Simulation summary

indium gallium antimonide InGa<sub>6</sub>Sb<sub>7</sub> (R3) | r2SCAN meta-GGA | volume: 29.7 Å³/atom